1. AlOCl (aluminum oxychloride), free-standing 2D crystal: GGA-PBEsol electron affinity 1.92 eV